Relaxed structures from a DFT study of a Mo vacancy near the interface of amorphous HfO2 on monolayer MoS2

They can include metastable forms and reference structures, such as a clean host or a free molecule. Learned potentials proposed many of the starting structures, and made any amorphous part.

A periodic cell (H8Hf46Mo15O96S32), relaxed in r2SCAN+rVV10:
197
Lattice="12.6898 0 0 0 10.9897 0 0 0 19.6023" pbc="T T T"
S 4.39 1.641 1.536
S 1.226 1.683 1.546
S 10.719 1.661 1.532
S 5.98 4.35 1.54
S 7.545 7.108 1.53
S 10.721 7.06 1.493
S 5.96 9.891 1.531
S 9.129 9.897 1.482
S 7.542 1.614 1.555
S 9.135 4.34 1.551
S 12.297 4.342 1.578
S 2.82 4.357 1.599
S 1.216 7.052 1.594
S 4.374 7.111 1.554
S 2.614 9.76 2.142
S 12.525 9.767 2.051
Mo 10.581 8.854 3.047
Mo 5.946 0.696 3.119
Mo 9.156 0.697 3.087
Mo 12.298 0.894 3.123
Mo 4.44 3.442 3.129
Mo 10.685 3.446 3.139
Mo 1.212 3.457 3.148
Mo 7.554 3.457 3.106
Mo 2.807 6.183 3.134
Mo 5.966 6.18 3.095
Mo 9.137 6.178 3.082
Mo 12.303 6.18 3.104
Mo 4.563 8.872 3.144
Mo 7.548 8.976 3.062
Mo 2.821 0.907 3.161
S 12.498 9.748 4.14
S 2.629 9.764 4.223
S 1.216 7.044 4.636
S 7.558 7.132 4.619
S 10.693 7.097 4.644
S 9.128 9.834 4.599
S 4.427 1.648 4.736
S 7.557 1.612 4.65
S 10.677 1.615 4.708
S 1.192 1.676 4.727
S 2.847 4.358 4.688
S 6.001 4.38 4.676
S 9.111 4.382 4.683
S 12.284 4.377 4.682
S 4.423 7.089 4.703
S 6.027 9.871 4.708
H 8.96 10.07 6.713
H 11.237 7.379 7.005
O 11.914 10.548 7.129
O 2.529 1.993 7.232
H 9.068 3.324 7.155
O 12.094 2.499 7.338
H 6.32 5.356 7.419
O 12.128 7.452 7.373
O 9.166 10.731 7.383
Hf 10.771 1.104 7.529
O 6.732 6.229 7.54
O 1.613 4.7 7.616
O 3.668 6.547 7.642
O 5.351 3.797 7.785
O 4.327 9.73 7.794
O 8.996 2.732 7.924
O 1.922 9.726 7.915
Hf 3.124 0.46 8.313
O 5.194 1.018 8.254
Hf 1.061 2.795 8.35
Hf 3.617 4.648 8.268
O 11.039 4.92 8.334
Hf 12.674 9.232 8.369
O 7.588 8.905 8.469
Hf 0.119 5.761 8.552
Hf 3.268 8.162 8.615
Hf 6.622 2.518 8.651
Hf 5.998 10.136 8.841
O 1.304 7.47 9.03
O 7.519 0.6 9.251
O 1.056 1.033 9.275
Hf 7.228 6.969 9.25
O 10.539 0.616 9.431
O 9.136 6.359 9.416
O 10.73 8.774 9.397
Hf 9.125 9.986 9.408
O 7.501 4.33 9.548
O 2.995 3.12 9.585
Hf 9.636 4.324 9.6
O 5.318 8.026 9.559
O 0.6 4.194 9.891
O 3.734 5.467 10.157
O 3.187 0.105 10.311
O 0.456 9.648 10.329
O 12.226 6.481 10.441
O 5.974 2.469 10.514
O 11.149 3.116 10.572
O 3.073 8.221 10.741
O 8.466 8.465 10.845
O 5.806 10.504 10.775
Hf 10.242 7.279 10.932
O 8.586 2.577 10.998
O 6.518 6.153 11.081
Hf 1.185 0.453 11.177
Hf 0.895 7.889 11.16
Hf 10.34 1.492 11.31
Hf 4.638 6.908 11.281
O 8.907 10.861 11.31
Hf 7.13 0.992 11.419
Hf 2.98 3.919 11.448
O 10.287 5.268 11.371
Hf 6.875 4.092 11.549
Hf 12.23 4.603 11.63
Hf 4.059 10.124 11.857
O 1.542 5.341 11.964
O 1.817 2.228 12.085
O 11.665 8.204 12.121
O 12.075 0.687 12.195
O 4.921 4.169 12.286
O 5.255 8.534 12.479
O 2.085 10.165 12.471
Hf 8.29 9.226 12.759
O 4.561 0.561 13.049
O 6.896 2.363 13.033
O 8.231 4.613 13.027
O 9.314 7.324 12.985
O 1.536 7.811 13.019
O 3.788 6.477 13.12
O 7.16 10.807 13.172
O 9.843 1.63 13.292
O 12.34 3.509 13.364
O 9.982 9.765 13.525
O 12.227 6.086 13.642
O 2.824 3.949 13.684
Hf 1.825 6.004 13.98
Hf 11.212 0.291 14.136
Hf 1.359 2.525 14.133
Hf 11.094 7.875 14.056
O 6.062 5.886 14.185
Hf 8.576 2.955 14.279
Hf 5.056 7.673 14.324
Hf 5.935 0.826 14.442
Hf 4.682 4.398 14.443
Hf 8.095 6.223 14.391
O 7.221 8.252 14.386
Hf 1.635 9.381 14.372
O 12.288 9.522 14.546
O 1.747 0.47 14.655
O 3.593 9.036 14.819
O 4.832 2.438 15.139
O 10.037 6.109 15.134
Hf 11.607 4.717 15.167
O 12.483 1.688 15.344
O 0.978 4.498 15.316
O 1.403 7.467 15.37
O 7.565 1.725 15.532
O 10.227 3.207 15.458
O 7.851 4.468 15.51
O 3.486 5.776 15.461
O 5.744 10.243 15.661
O 10.221 0.472 15.811
O 9.969 8.65 15.88
O 2.303 2.525 16.101
O 12.031 6.49 16.408
O 5.281 7.739 16.352
O 7.89 6.876 16.474
O 5.326 4.448 16.6
Hf 7.116 8.834 16.579
O 1.679 9.61 16.632
Hf 1.314 0.652 16.703
Hf 3.935 9.45 16.83
Hf 11.264 2.027 17.034
Hf 4.27 2.389 17.101
Hf 10.216 7.054 17.11
O 11.875 4.025 17.153
Hf 0.868 7.666 17.244
O 8.115 10.463 17.16
O 3.375 0.462 17.299
Hf 1.268 3.919 17.285
Hf 7.234 5.015 17.327
O 12.111 0.058 17.413
Hf 3.841 5.93 17.442
Hf 10.296 10.123 17.358
Hf 7.785 1.493 17.501
O 1.677 5.86 17.827
O 3.106 7.862 17.798
O 5.84 1.494 17.917
O 11.658 8.407 17.939
O 0.582 2.147 18.001
O 3.29 3.93 18.047
O 7.857 3.378 18.137
O 5.69 9.378 18.134
O 9.781 1.211 18.189
O 9.205 5.603 18.219
O 9.011 8.453 18.27
O 5.699 6.048 18.515
H 5.884 10.256 18.498
H 9.58 4.821 18.641
H 5.864 6.838 19.044
H 8.876 8.229 19.196

A periodic cell (H8Hf46Mo15O96S32, charge +1, net moment 1 μB), relaxed in r2SCAN+rVV10:
197
Lattice="12.6898 0 0 0 10.9897 0 0 0 19.6023" pbc="T T T"
S 12.409 9.822 1.413
S 1.357 1.508 1.533
S 7.659 1.556 1.506
S 10.841 1.555 1.508
S 12.45 4.223 1.538
S 6.071 4.298 1.54
S 9.268 4.268 1.525
S 7.641 7.014 1.503
S 10.866 6.998 1.472
S 9.244 9.814 1.47
S 4.515 1.556 1.555
S 2.905 4.282 1.594
S 1.302 7 1.58
S 4.421 7.069 1.617
S 2.934 9.811 1.573
S 6.068 9.795 1.559
Mo 9.254 0.63 3.048
Mo 12.422 0.592 3.035
Mo 9.261 6.116 3.048
Mo 7.681 8.852 3.046
Mo 10.866 8.867 2.979
Mo 2.954 0.6 3.116
Mo 6.108 0.637 3.101
Mo 1.329 3.316 3.128
Mo 4.517 3.373 3.118
Mo 7.676 3.38 3.079
Mo 10.847 3.359 3.098
Mo 6.069 6.13 3.101
Mo 12.468 6.072 3.062
Mo 2.864 6.092 3.186
Mo 4.495 8.916 3.158
S 12.558 9.669 4.409
S 9.299 9.751 4.539
S 1.303 1.452 4.648
S 10.833 1.496 4.622
S 7.695 1.551 4.643
S 9.262 4.305 4.641
S 7.689 7.042 4.624
S 10.863 7.048 4.565
S 4.534 1.545 4.673
S 2.925 4.223 4.7
S 6.106 4.303 4.657
S 12.427 4.261 4.663
S 1.324 6.921 4.713
S 4.497 7.05 4.698
S 3 9.828 4.713
S 6.157 9.792 4.661
H 9.046 10.057 6.709
H 11.152 7.386 7.112
O 2.479 1.984 7.194
H 9.063 3.36 7.166
O 11.864 10.577 7.178
O 12.072 2.514 7.288
H 6.294 5.379 7.425
O 12.077 7.461 7.377
O 9.129 10.768 7.352
O 6.712 6.254 7.523
Hf 10.732 1.138 7.566
O 1.583 4.716 7.594
O 3.631 6.573 7.61
O 5.316 3.824 7.765
O 4.296 9.743 7.809
O 8.977 2.746 7.915
O 1.888 9.734 7.943
O 5.159 1.037 8.24
Hf 3.087 0.465 8.302
Hf 1.032 2.806 8.327
Hf 3.587 4.681 8.263
O 11.004 4.93 8.329
Hf 12.642 9.242 8.385
O 7.559 8.927 8.465
Hf 0.088 5.77 8.558
Hf 3.238 8.172 8.622
Hf 6.577 2.537 8.653
Hf 5.968 10.158 8.841
O 1.274 7.473 9.031
O 7.49 0.628 9.244
Hf 7.193 6.991 9.247
O 1.011 1.057 9.27
O 9.104 6.381 9.415
O 10.689 8.795 9.394
Hf 9.088 10.009 9.411
O 10.501 0.642 9.45
O 7.466 4.348 9.54
O 2.96 3.142 9.559
Hf 9.599 4.347 9.608
O 5.287 8.035 9.56
O 0.571 4.207 9.884
O 3.694 5.499 10.144
O 3.147 0.131 10.304
O 0.421 9.658 10.339
O 12.185 6.497 10.438
O 5.932 2.491 10.513
O 11.114 3.135 10.572
O 3.041 8.238 10.748
O 8.431 8.491 10.843
O 5.775 10.528 10.771
Hf 10.204 7.301 10.936
O 8.549 2.604 11.007
O 6.489 6.174 11.079
Hf 1.145 0.473 11.176
Hf 0.864 7.894 11.165
Hf 10.303 1.519 11.329
Hf 4.606 6.921 11.292
O 8.869 10.886 11.312
Hf 7.092 1.018 11.424
Hf 2.932 3.94 11.433
O 10.249 5.287 11.374
Hf 6.837 4.116 11.547
Hf 12.194 4.622 11.629
Hf 4.021 10.146 11.848
O 1.507 5.376 11.952
O 1.775 2.254 12.076
O 11.63 8.221 12.122
O 12.039 0.709 12.207
O 4.875 4.212 12.271
O 5.221 8.557 12.476
O 2.054 10.197 12.475
Hf 8.257 9.253 12.76
O 4.527 0.581 13.045
O 6.851 2.391 13.035
O 8.187 4.638 13.031
O 9.276 7.349 12.985
O 1.5 7.84 13.024
O 3.752 6.507 13.137
O 7.127 10.835 13.177
O 9.804 1.651 13.306
O 12.302 3.53 13.363
O 9.95 9.789 13.529
O 12.191 6.106 13.635
O 2.782 3.974 13.671
Hf 1.788 6.028 13.979
Hf 11.178 0.311 14.148
Hf 1.322 2.548 14.132
Hf 11.062 7.897 14.056
O 6.02 5.915 14.194
Hf 8.534 2.982 14.283
Hf 5.026 7.712 14.328
Hf 5.894 0.852 14.442
Hf 4.639 4.426 14.435
Hf 8.054 6.247 14.39
O 7.187 8.281 14.387
Hf 1.605 9.41 14.375
O 12.254 9.541 14.56
O 1.708 0.498 14.663
O 3.563 9.069 14.832
O 4.795 2.47 15.138
O 9.995 6.133 15.131
Hf 11.569 4.742 15.16
O 0.937 4.522 15.313
O 12.447 1.717 15.353
O 1.384 7.492 15.372
O 7.524 1.751 15.537
O 10.187 3.234 15.463
O 7.812 4.494 15.519
O 3.434 5.775 15.473
O 5.718 10.275 15.676
O 10.184 0.499 15.826
O 9.909 8.686 15.891
O 2.267 2.555 16.106
O 11.991 6.535 16.381
O 5.253 7.768 16.356
O 7.85 6.9 16.477
O 5.287 4.47 16.617
Hf 7.093 8.868 16.575
O 1.645 9.638 16.64
Hf 1.281 0.68 16.713
Hf 3.902 9.475 16.843
Hf 11.226 2.059 17.038
Hf 4.234 2.422 17.1
Hf 10.171 7.077 17.099
O 11.833 4.062 17.157
Hf 0.831 7.696 17.235
O 8.08 10.498 17.199
O 3.345 0.493 17.3
Hf 1.227 3.949 17.282
Hf 7.188 5.047 17.328
O 12.074 0.089 17.425
Hf 3.8 5.949 17.443
Hf 10.26 10.149 17.368
Hf 7.748 1.53 17.504
O 1.623 5.888 17.847
O 3.072 7.878 17.798
O 5.804 1.538 17.934
O 11.613 8.426 17.94
O 0.545 2.183 18.017
O 3.246 3.956 18.066
O 9.748 1.259 18.21
O 7.817 3.417 18.157
O 9.173 5.635 18.237
O 5.665 9.383 18.15
O 8.963 8.466 18.273
O 5.655 6.103 18.537
H 5.864 10.256 18.523
H 9.55 4.817 18.581
H 5.806 6.984 18.904
H 8.811 8.207 19.186

A periodic cell (H8Hf46Mo15O96S32, charge +1, net moment 1 μB), relaxed in r2SCAN+rVV10:
197
Lattice="12.6898 0 0 0 10.9897 0 0 0 19.6023" pbc="T T T"
S 12.439 9.706 1.419
S 7.689 1.391 1.532
S 10.906 1.406 1.508
S 12.547 4.048 1.516
S 9.344 4.123 1.501
S 6.146 4.157 1.538
S 7.732 6.894 1.503
S 10.969 6.871 1.464
S 9.29 9.682 1.486
S 1.482 1.302 1.569
S 4.557 1.355 1.613
S 3.011 4.128 1.596
S 1.398 6.813 1.575
S 4.505 6.969 1.645
S 6.085 9.646 1.615
Mo 12.488 0.457 3.044
Mo 12.555 5.888 3.043
Mo 9.354 5.975 3.025
Mo 10.919 8.752 2.983
S 2.355 9.243 2.978
Mo 9.314 0.491 3.057
Mo 1.424 3.166 3.122
Mo 4.61 3.225 3.141
Mo 7.752 3.24 3.069
Mo 10.921 3.215 3.075
Mo 6.171 5.991 3.098
Mo 7.753 8.718 3.076
Mo 6.146 0.471 3.164
Mo 2.993 5.925 3.187
Mo 3.059 0.537 3.259
Mo 4.676 8.733 3.276
S 10.958 6.899 4.538
S 12.512 9.556 4.472
S 10.896 1.374 4.618
S 12.509 4.105 4.644
S 9.349 4.168 4.616
S 7.803 6.886 4.62
S 9.368 9.62 4.559
S 1.353 1.348 4.692
S 7.771 1.425 4.652
S 3.011 4.083 4.709
S 6.214 4.17 4.657
S 1.403 6.775 4.656
S 4.626 6.853 4.743
S 4.626 1.457 4.777
S 6.282 9.634 4.767
S 3.069 9.664 4.847
H 9.036 10.083 6.696
H 11.169 7.432 7.043
O 2.451 2.03 7.19
H 9.023 3.401 7.152
O 11.854 10.636 7.201
O 12.039 2.562 7.299
O 9.11 10.797 7.338
H 6.267 5.427 7.423
O 12.077 7.51 7.359
O 6.672 6.307 7.524
Hf 10.7 1.182 7.552
O 1.56 4.762 7.586
O 3.596 6.631 7.603
O 5.291 3.873 7.76
O 4.271 9.799 7.768
O 8.938 2.795 7.908
O 1.87 9.79 7.937
O 5.129 1.089 8.246
Hf 3.062 0.527 8.317
Hf 1.002 2.857 8.326
Hf 3.563 4.732 8.257
O 10.983 4.982 8.325
Hf 12.618 9.287 8.385
O 7.529 8.976 8.461
Hf 6.556 2.589 8.649
Hf 0.066 5.821 8.553
Hf 3.215 8.227 8.621
Hf 5.939 10.207 8.834
O 1.254 7.523 9.031
O 7.462 0.671 9.231
Hf 7.168 7.042 9.245
O 1.005 1.111 9.276
O 10.461 0.694 9.44
O 9.076 6.427 9.408
O 10.667 8.841 9.387
Hf 9.062 10.055 9.402
O 7.44 4.396 9.536
O 2.942 3.188 9.55
Hf 9.575 4.394 9.599
O 5.255 8.096 9.551
O 0.551 4.255 9.878
O 3.67 5.547 10.136
O 3.129 0.171 10.31
O 0.4 9.707 10.336
O 12.163 6.544 10.432
O 5.91 2.538 10.508
O 11.091 3.183 10.565
O 3.017 8.285 10.748
O 8.406 8.536 10.836
O 5.751 10.575 10.767
Hf 10.18 7.348 10.929
O 8.524 2.649 10.996
O 6.46 6.224 11.07
Hf 1.124 0.518 11.179
Hf 0.839 7.942 11.163
Hf 10.278 1.565 11.319
Hf 4.578 6.97 11.288
O 8.842 10.931 11.304
Hf 7.068 1.063 11.418
Hf 2.91 3.985 11.427
O 10.225 5.335 11.365
Hf 6.812 4.163 11.542
Hf 12.171 4.669 11.624
O 1.484 5.42 11.947
Hf 4.002 10.189 11.854
O 1.757 2.3 12.073
O 11.605 8.267 12.115
O 12.015 0.756 12.198
O 4.851 4.257 12.264
O 5.204 8.6 12.474
O 2.032 10.24 12.474
Hf 8.232 9.297 12.754
O 4.504 0.628 13.045
O 6.828 2.436 13.029
O 8.165 4.682 13.023
O 9.251 7.394 12.978
O 1.474 7.884 13.021
O 3.728 6.554 13.128
O 7.103 10.879 13.172
O 9.78 1.695 13.297
O 12.281 3.575 13.356
O 9.926 9.834 13.518
O 12.167 6.149 13.626
O 2.761 4.02 13.667
Hf 1.766 6.072 13.974
Hf 11.036 7.941 14.05
Hf 11.154 0.356 14.139
Hf 1.3 2.594 14.129
O 5.997 5.958 14.184
Hf 8.511 3.025 14.276
Hf 5.003 7.753 14.327
Hf 5.873 0.894 14.441
Hf 4.617 4.469 14.431
Hf 8.031 6.291 14.384
O 7.163 8.325 14.386
Hf 1.58 9.454 14.372
O 12.229 9.585 14.552
O 1.685 0.542 14.658
O 3.54 9.112 14.824
O 4.771 2.512 15.133
O 9.972 6.172 15.122
Hf 11.546 4.784 15.154
O 12.424 1.764 15.346
O 0.915 4.567 15.309
O 1.361 7.535 15.367
O 7.501 1.796 15.532
O 10.164 3.277 15.456
O 7.787 4.535 15.509
O 3.418 5.828 15.463
O 5.692 10.316 15.671
O 10.16 0.543 15.815
O 9.884 8.725 15.877
O 2.243 2.599 16.102
O 11.966 6.579 16.371
O 5.229 7.81 16.358
O 7.825 6.937 16.468
O 5.263 4.514 16.606
Hf 7.07 8.907 16.577
O 1.621 9.681 16.634
Hf 1.256 0.725 16.708
Hf 3.879 9.521 16.836
Hf 11.202 2.102 17.032
Hf 4.21 2.468 17.094
Hf 10.144 7.117 17.089
O 11.81 4.106 17.151
Hf 0.801 7.741 17.227
O 8.058 10.541 17.182
O 3.321 0.536 17.297
Hf 1.202 3.993 17.279
Hf 7.168 5.084 17.322
O 12.05 0.131 17.411
Hf 3.779 5.999 17.436
Hf 10.236 10.191 17.356
Hf 7.725 1.57 17.499
O 1.599 5.937 17.836
O 3.05 7.928 17.802
O 5.779 1.58 17.932
O 11.578 8.468 17.926
O 0.522 2.225 18.012
O 3.223 4.007 18.054
O 5.638 9.45 18.149
O 9.724 1.299 18.2
O 7.797 3.454 18.15
O 9.149 5.674 18.23
O 8.92 8.506 18.25
O 5.636 6.125 18.532
H 5.834 10.337 18.49
H 9.528 4.865 18.592
H 5.794 6.986 18.941
H 8.778 8.26 19.169

A periodic cell (H8Hf46Mo15O96S32, charge +1, net moment 1 μB), relaxed in r2SCAN+rVV10:
197
Lattice="12.6898 0 0 0 10.9897 0 0 0 19.6023" pbc="T T T"
S 4.376 1.632 1.547
S 10.69 1.662 1.54
S 7.524 7.107 1.533
S 10.717 7.07 1.508
S 5.944 9.891 1.529
S 9.083 9.907 1.477
S 1.209 1.645 1.564
S 7.517 1.622 1.564
S 2.791 4.35 1.6
S 9.118 4.349 1.559
S 12.291 4.327 1.577
S 5.955 4.358 1.552
S 1.192 7.017 1.573
S 4.341 7.111 1.585
S 12.48 9.754 2.054
S 2.592 9.721 2.163
Mo 5.93 0.691 3.132
Mo 9.127 0.699 3.096
Mo 12.252 0.875 3.125
Mo 4.402 3.442 3.137
Mo 7.535 3.46 3.114
Mo 10.682 3.456 3.146
Mo 5.955 6.188 3.109
Mo 9.116 6.188 3.087
Mo 12.305 6.155 3.1
Mo 10.53 8.897 3.053
Mo 7.525 8.969 3.073
Mo 2.832 0.882 3.176
Mo 1.195 3.44 3.157
Mo 2.783 6.151 3.16
Mo 4.564 8.91 3.164
S 12.438 9.744 4.183
S 2.613 9.74 4.257
S 7.544 7.129 4.639
S 10.694 7.104 4.633
S 9.09 9.843 4.622
S 1.172 1.637 4.732
S 4.41 1.646 4.749
S 7.536 1.621 4.663
S 10.651 1.625 4.71
S 2.818 4.338 4.708
S 5.976 4.384 4.683
S 9.098 4.393 4.687
S 12.282 4.376 4.697
S 1.21 7.019 4.678
S 4.393 7.088 4.709
S 6.019 9.875 4.741
H 8.981 10.063 6.741
H 11.175 7.371 7.103
O 11.908 10.541 7.099
O 2.523 1.985 7.199
H 9.114 3.327 7.165
O 12.11 2.492 7.294
H 6.33 5.354 7.431
O 12.1 7.449 7.368
O 9.174 10.75 7.387
O 6.746 6.23 7.529
Hf 10.783 1.105 7.558
O 1.622 4.704 7.601
O 3.671 6.553 7.629
O 5.354 3.802 7.774
O 4.33 9.737 7.782
O 9.031 2.721 7.921
O 1.922 9.732 7.892
O 5.196 1.022 8.242
Hf 3.126 0.463 8.305
Hf 1.065 2.8 8.336
Hf 3.625 4.656 8.272
O 11.042 4.918 8.32
Hf 12.674 9.231 8.359
Hf 0.123 5.762 8.549
O 7.597 8.913 8.46
Hf 3.269 8.169 8.605
Hf 6.624 2.519 8.654
Hf 6.001 10.14 8.837
O 1.301 7.481 9.008
O 7.524 0.606 9.248
Hf 7.236 6.976 9.244
O 1.053 1.038 9.26
O 10.566 0.604 9.447
O 9.142 6.362 9.412
O 10.731 8.773 9.386
Hf 9.13 9.987 9.416
O 7.512 4.323 9.538
O 5.323 8.032 9.547
O 2.993 3.116 9.567
Hf 9.644 4.326 9.599
O 0.596 4.194 9.873
O 3.744 5.461 10.155
O 3.185 0.105 10.3
O 0.456 9.654 10.313
O 12.236 6.483 10.437
O 5.974 2.472 10.513
O 11.154 3.113 10.567
O 3.074 8.219 10.726
O 8.471 8.467 10.841
O 5.807 10.51 10.768
Hf 10.248 7.279 10.93
O 8.59 2.579 11.003
O 6.522 6.154 11.068
Hf 1.183 0.456 11.167
Hf 0.898 7.899 11.152
Hf 10.345 1.496 11.322
Hf 4.642 6.914 11.273
O 8.912 10.865 11.311
Hf 7.132 0.995 11.42
Hf 2.994 3.908 11.446
O 10.296 5.269 11.365
Hf 6.884 4.095 11.546
Hf 12.24 4.6 11.627
Hf 4.061 10.13 11.852
O 1.553 5.324 11.956
O 1.822 2.226 12.076
O 11.67 8.21 12.115
O 12.081 0.687 12.2
O 4.932 4.168 12.285
O 5.255 8.537 12.472
O 2.083 10.164 12.458
Hf 8.298 9.228 12.758
O 4.564 0.568 13.043
O 6.901 2.365 13.034
O 8.236 4.615 13.028
O 9.321 7.325 12.982
O 1.541 7.808 13.008
O 3.795 6.476 13.112
O 7.162 10.805 13.169
O 9.849 1.63 13.3
O 12.344 3.503 13.359
O 9.988 9.767 13.529
O 12.232 6.081 13.628
O 2.835 3.941 13.678
Hf 1.835 6 13.97
Hf 11.22 0.289 14.141
Hf 1.366 2.522 14.128
Hf 11.104 7.873 14.051
O 6.068 5.887 14.186
Hf 8.581 2.958 14.281
Hf 5.06 7.672 14.317
Hf 5.94 0.829 14.437
Hf 4.691 4.394 14.439
Hf 8.101 6.225 14.39
O 7.226 8.254 14.382
Hf 1.643 9.38 14.363
O 12.296 9.519 14.549
O 1.753 0.47 14.652
O 3.603 9.042 14.812
O 4.842 2.439 15.144
O 10.042 6.109 15.13
Hf 11.615 4.716 15.158
O 12.493 1.689 15.35
O 0.985 4.496 15.306
O 1.421 7.466 15.359
O 7.57 1.725 15.533
O 10.233 3.208 15.461
O 7.857 4.471 15.515
O 3.493 5.77 15.455
O 5.753 10.251 15.666
O 10.229 0.476 15.82
O 9.973 8.654 15.885
O 2.314 2.524 16.101
O 5.286 7.742 16.347
O 12.04 6.499 16.386
O 7.895 6.882 16.479
O 5.333 4.449 16.61
Hf 7.123 8.842 16.567
O 1.689 9.61 16.626
Hf 1.323 0.652 16.702
Hf 3.94 9.45 16.824
Hf 11.272 2.031 17.035
Hf 4.279 2.389 17.103
Hf 10.226 7.052 17.102
O 11.883 4.031 17.152
Hf 0.879 7.666 17.23
O 8.124 10.462 17.18
O 3.383 0.462 17.305
Hf 1.277 3.92 17.276
Hf 7.236 5.021 17.327
O 12.12 0.061 17.423
Hf 3.848 5.929 17.434
Hf 10.308 10.12 17.359
Hf 7.794 1.497 17.498
O 1.684 5.86 17.824
O 3.115 7.862 17.8
O 5.849 1.497 17.932
O 11.676 8.401 17.941
O 0.593 2.153 18.009
O 7.859 3.384 18.148
O 3.297 3.929 18.058
O 5.699 9.375 18.136
O 9.79 1.222 18.204
O 9.218 5.607 18.229
O 9.04 8.45 18.285
O 5.7 6.072 18.527
H 5.896 10.261 18.478
H 9.597 4.797 18.59
H 5.86 6.926 18.95
H 8.918 8.191 19.203
